compound; symmetry; case; method; remark; computed band gap [eV]
Ru3Nb5; P4/mmm; -; r²SCAN; -; 0.00
MoSbBi; I4/mmm; -; HISS; -; 0.00
GaScF6; Fm-3m; -; r²SCAN; -; 7.50
AgBaO2; C2/m; keeping the SrAgO2 lattice; HSE; -; 1.98
PbBaS2; Pm; keeping the BaSnS2 lattice; HSEsol; -; 1.81
Sn2GeSi5; P3m1; -; HSE; doubtful; 0.23
YLu5O9; P3m1; -; TASK; -; 5.79
CuZnGa; P-62m; on the lattice of IrZnGa; r²SCAN; -; 0.00